rev-vdW-DF2 gives the band of the torsion of NH2 bonded to Mo (mixed with the skeletal bend at Mo bonded to two Cl, N and two O; wag of NH2 bonded to Mo; one mode per cell) at the reacting site after the step O-MoOCl3* + NH3 → O-MoOCl2(NH2)* + HCl (earlier: MoOCl4 binds at O-H and loses Cl as HCl) on SiO2(101) (α-cristobalite, 4.9 single silanols/nm²) (in-plane cell area of 1.6 nm²) (remark: such values missed their lab check in r2SCAN+rVV10; the product may have lower forms; less sure, as it couples to atoms that were held) a harmonic wavenumber of 423 cm-1.